Computed values

With r2SCAN+U shifted to the HSE06 gap, we obtain for CuMnSbO6 (P42nm, no. 102) a refractive index at long wavelengths of 2.70, an electronic permittivity of 7.31, a refractive index at 589 nm of 3.40, a birefringence at long wavelengths of 0.082, a birefringence at 589 nm of 0.239 and an onset of direct absorption at 1 per μm of 2.15 eV.
Calculations on In2NpBr4Cl2 (C2/m) with r2SCAN+rVV10 shifted to the HSE06 gap yield a refractive index at long wavelengths of 2.09, an electronic permittivity of 4.37, a refractive index at 589 nm of 2.20, a birefringence at long wavelengths of 0.055, a birefringence at 589 nm of 0.083 and an onset of direct absorption at 1 per μm of 2.60 eV.
Calculations on Sm3CoGaS7 (P63) with r2SCAN shifted to the HSE06 gap yield a refractive index at long wavelengths of 2.52, an electronic permittivity of 6.36, a refractive index at 589 nm of 2.77, a birefringence at long wavelengths of 0.093, a birefringence at 589 nm of 0.438 and an onset of direct absorption at 1 per μm of 2.18 eV.
Calculations on SnHSe2 (Pm, no. 6) with r2SCAN+rVV10 shifted to the HSE06 gap yield a refractive index at long wavelengths of 2.93, an electronic permittivity of 8.59, a refractive index at 589 nm of 2.78, a birefringence at long wavelengths of 0.373, a birefringence at 589 nm of 0.355 and an onset of direct absorption at 1 per μm of 0.94 eV.